DFT results

reaction TiCpCl3* → Ti(cyclo[CCHCHCHCH])Cl3* + H* on Al-terminated γ-TiAl(110) precovered with 7.3 CH3 per nm², slab cell with a surface area of 1.37 nm² / rev-vdW-DF2 (remark: the barrier may be too high, as the path starts above the reactants' lowest state; the surface itself rearranges; counts from the reactant's rearranged layer; the top may be too high, as its layer is in a higher form than the reactant's; a lower path, on which other bonds change too, may exist) / C–H distance in the transition state, breaking bond: 1.41 Å / magnitude of the TS imaginary frequency with the slab atoms held fixed: 1102 cm⁻¹ / q_Bader(ads) at the TS: -1.29 e / E_ZPE(TS) − E_ZPE(IS): -0.18 eV
hydroxylated m-HfO2(-111) slab with 2.3 singly coordinated and 2.3 bridge-bonded OH groups per nm² of surface, surface O atom (bonded to 3 Hf, and to Ta of the adsorbate; 1.2 Å below the adsorbate-free surface's top heavy atom) beside intact adsorbed TaF5, coverage = 0.76/nm2 / r2SCAN ΔSCF on r2SCAN+rVV10 geometries (remark: its lab check passed, but had no case like this; partly dissociated, with a bond stretched by over 18%; a bond of the surface opens) / binding energy E_b of the oxygen 1s level with respect to the vacuum level of the surface without adsorbates (calibrated to one measured line): 535.90 eV / binding energy offset of the oxygen 1s photoemission peak from the substrate's own peak: 0.70 eV / ΔBE_initial(O 1s) vs. substrate peak: 0.47 eV / ΔBE_final(O 1s) vs. substrate peak: 0.23 eV
monoclinic ZrO2 (P21/c), C on O's site next to Sc on Zr's site, in its lowest form at each charge / DD-r2SCAN (remark: the pair may not be bound; its two charges lie on unlike sites or axes; not checked against measurements) / trap level E_t − E_v (3-/+): 3.76 eV / pressure coefficient of ε(+1/-3) − E_V: 15 meV/GPa / pressure coefficient of the depth of the (+1/-3) charge transition level below the conduction band edge: -13 meV/GPa
amorphous 10:1:1 indium-gallium-zinc oxide, O atom (of those within 4 Å) whose 1s level changes most at interstitial H (charge -1) / LAK ΔSCF on r2SCAN geometries (remark: not checked against measurements; a learned potential made the glass; without the cell's charged background, about 0.2 eV higher per unit of positive charge; some sites aren't minima in HSE06; some sites include a lasting rearrangement of the glass; most sites probably have a lower form) / site-averaged O 1s CLS (28 sites, site BE minus mean O BE in the defect-free film): -0.13 eV / O 1s binding energy minus its mean over O atoms in the defect-free film, lowest of 28 sites: -0.87 eV / E_b(O 1s, highest of 28 sites) − E_b(O 1s, defect-free film mean): 0.78 eV / mean O 1s binding energy of the 10 sites bound to 3 In minus that of all O atoms in the defect-free film: -0.52 eV / O 1s core-level binding energy shift relative to the O average in the defect-free film, averaged over the 6 sites bonded to 3 In and 1 Ga: 0.23 eV / mean O 1s binding energy of the 4 sites bound to 4 In minus that of all O atoms in the defect-free film: 0.19 eV
BN (F-43m), interstitial H next to interstitial H, charge +1, spin 1/2, about C3v symmetry, nucleus: N with 4 B at 1.51 to 1.57 Å, 3.07 Å from the atom with the most spin, mean of 3 alike / PBEsol on HSE06 geometries (remark: this charge is never the stable one) / isotropic part of the nitrogen-14 hyperfine tensor: 7.30 MHz / dipolar hyperfine coupling T of ¹⁴N (A∥ = A_iso + 2T): 0.81 MHz / ∫(ρ↑ − ρ↓) dV over the atom's Voronoi cell: 0.013 electrons
clean Cu(111) surface, band of the C-C stretch of CH3 bonded to C (mixed with the rock of CH3 bonded to C; skeletal bend at S bonded to C and two Cu; one mode per cell) at the reacting site after the step EtSH → SEt* + H* (EtSH dissociates at a bond to H), 0.9 nm² per periodic cell / r2SCAN+rVV10 (remark: the product may have lower forms) / assigned motion's contribution to the vibrational band: 58 %
NH2 adsorbed on Rh(211) precovered with 1.7 hfac per nm², 1.78 nm² cell, hfac: hexafluoroacetylacetonate / optB88-vdW//rev-vdW-DF2 (remark: the same calculation in rev-vdW-DF2 missed its lab check on clean surfaces; the layer has a lower arrangement that the search missed; the search may have missed a lower arrangement of the layer) / E_form using NH3 gas and H2 gas as references: -1.10 eV
wet-etch reaction in which aqueous OH⁻ breaks the Ge-Ge bond of germanium modeled as a Ge(OH)2F-GeH3 cluster, 3 added explicit waters, c(etchant) = 1 mol/L, along the associative path / ωB97M-V/C-PCM//B3LYP-D4 (remark: this method missed its lab check; ωB97M-V's barriers for Ge and SiGe are far above those from measured etch rates) / largest free energy barrier at 25 °C measured from the reactants or any preceding minimum: 87.4 kJ/mol / lg(k/s⁻¹) per bond from Eyring theory at 25 °C and c(etchant) = 1 mol/L: -2.5
ZB GaAs, vacancy on the Ga sublattice paired with a Si-for-As substitution, charge -1, spin 1/2, about Cs symmetry, nucleus: As with 3 Ga at 2.42 to 2.46 Å, 3.74 Å from the atom with the most spin, mean of 2 alike / DFT-HSE06 (remark: this charge is never the stable one; the isotropic part lacks core polarization; in a test radical the isotropic part was over 25% off the all-electron value) / arsenic-75 hyperfine tensor eigenvalue with the smallest absolute value: 94.0 MHz / intermediate-magnitude principal value of the ⁷⁵As hyperfine tensor: 96.0 MHz / arsenic-75 hyperfine tensor eigenvalue with the largest absolute value: 126 MHz
Si(100)-(2×1), with one H on each dimer atom, band of the bend of SiH bonded to three Si (6 modes per cell) at the reacting site after the step Si-H* + Hf(OMe)4 → Si-Hf(OMe)3* + MeOH, 1.2 nm² cell / DFT-PBEsol (remark: the product may have lower forms) / ω_harm (intensity-weighted mean): 586 cm⁻¹
porous organosilicate glass (SiCOH) with two methyl groups to three Si (modelled as Si27C18O45H54), reaction Si-CH3 + H2S → Si-SH + CH4 of one molecule with one Si-CH3 bond, at one 1.84 Å bond picked for a low transition state, with the attacked Si bonded to 3 O and 1 C, and the leaving C to 3 H and 1 Si at angles of 111°, 111° and 111° to the bond / r2SCAN on r2SCAN+rVV10 geometries (remark: the same calculation in r2SCAN+rVV10 missed its lab check on reaction energies; the glass is a bond-switching model) / overall reaction energy from the separated molecule and glass to the reacted glass and gaseous by-product (negative if exothermic): -0.66 eV
hexagonal La2O3 (P-3m1), Hf-for-La substitution paired with a F-for-O substitution, net charge +2, on the oxygen lattice site with 6 O–La bonds of 2.73 Å / DFT-r2SCAN / Bader atomic charge at a single O site (distance to defect centre: 3.7 Å): -1.36 e / q_Bader(La) averaged over 2 atoms 4.0 Å from the defect center: 2.09 e / q_Bader(O) averaged over 2 atoms 4.2 Å from the defect center: -1.36 e / Bader atomic charge at a single La site (distance to defect centre: 4.3 Å): 2.10 e / Bader atomic charge at a single La site (distance to defect centre: 5.1 Å): 2.10 e